{"formula": "β-Si3N4", "xc": "GGA-PBE", "E − E(P31c) [meV/atom]": -0.01}